rev-vdW-DF2 predicts that a Bi_Ta center in hexagonal MoTaSe4 (P-6m2) (1 in 4) has an a-axis lattice constant of 3.441 Å, a c-axis lattice parameter of 12.98 Å, an avg. dopant–NN distance (6 neighbors) of 2.808 Å and a ΔV/V (per-atom volumes) of 4.085 %. PBE+D3(BJ) predicts that monoclinic Sn4S7Se (Pm) has an a-axis lattice constant of 5.838 Å, a unit-cell edge length b of 7.377 Å, a c-axis lattice parameter of 6.387 Å and a cell angle beta (conventional cell) of 90.01 degrees. DFT (r2SCAN) gives a Pb_Ag center (8-fold site) in β-silver(I) telluride (6.25% Pb) an a-axis lattice constant of 8.065 Å, a unit-cell edge length b of 4.521 Å, a c-axis lattice parameter of 9.233 Å, an avg. dopant–NN distance (8 neighbors) of 3.210 Å and a ΔV/V (per-atom volumes) of 3.418 %. rVV10 gives a Sb_Te center (site 4 of 7) in monoclinic W4SeTe7 (Cm) (14.3% Sb) an a-axis lattice constant of 29.03 Å, a unit-cell edge length b of 3.548 Å, a c-axis lattice parameter of 6.135 Å, an avg. dopant–NN distance (3 neighbors) of 2.818 Å and a ΔV/V (per-atom volumes) of -0.896 %. As measured, TiCl4 (phase not stated) has a density of 2.06 g/cm³ (194 K). r²SCAN+D3(BJ) gives TiCl4 (C2/c) an a-axis lattice constant of 11.54 Å, a unit-cell edge length b of 7.099 Å, a c-axis lattice parameter of 5.940 Å, a theoretical density of 2.589 g/cm³, a mean nearest-neighbour (NN) spacing of 2.252 Å and a cell angle beta (conventional cell) of 90.42 degrees. DFT-PBEsol gives a Cu_Ni center in half-Heusler MnNiSb (12.5% Cu) an a-axis lattice constant of 5.844 Å, an avg. dopant–NN distance (8 neighbors) of 2.571 Å and a ΔV/V (per-atom volumes) of 1.237 %. DFT-PBEsol gives a Ti_Sb center in a sheet of BiSbTe3 (1 in 4) an a-axis lattice constant of 4.268 Å, a unit-cell edge length b of 7.383 Å, a thickness excluding van der Waals radii of 7.440 Å, an avg. dopant–NN distance (6 neighbors) of 2.820 Å and a relative change in area per atom of -0.720 %. DFT (r2SCAN) gives an I_Te center (next to 1 Te) in monoclinic ThBaTe4 (C2/m) (1 in 24) an a-axis lattice constant of 16.49 Å, a unit-cell edge length b of 6.430 Å, a c-axis lattice parameter of 10.57 Å, a mean distance between the dopant and the closest atom of 3.315 Å and a ΔV/V (per-atom volumes) of 0.364 %. DFT-PBEsol predicts that a Zr_Ti center in tetragonal Ti2CuS4 (I41/amd) (1 in 8) has an a-axis lattice constant of 7.020 Å, a c-axis lattice parameter of 9.935 Å, an avg. dopant–NN distance (6 neighbors) of 2.535 Å and a ΔV/V (per-atom volumes) of 1.687 %. r²SCAN+D3(BJ) predicts that an As_S center (site 4 of 4) in orthorhombic Mo3WS8 (Pmm2) (1 in 16) has an a-axis lattice constant of 3.187 Å, a unit-cell edge length b of 12.18 Å, a c-axis lattice parameter of 5.521 Å, an avg. dopant–NN distance (3 neighbors) of 2.518 Å and a ΔV/V (per-atom volumes) of -0.164 %. As measured, La2O2S (P-3m1) has a = 4.045 Å (hexagonal). DFT-PBE predicts that hexagonal lanthanum oxysulfide (P-3m1) has an a-axis lattice constant of 4.069 Å and a c-axis lattice parameter of 6.970 Å. r²SCAN+D3(BJ) gives orthorhombic W2S3Se (Pmm2) an a-axis lattice constant of 3.201 Å, a unit-cell edge length b of 12.60 Å and a c-axis lattice parameter of 5.540 Å.